With RPBE, we obtain for hexagonal diamond Si (P63/mmc, no. 194) a total energy with respect to the diamond structure of 11.35 meV atom⁻¹.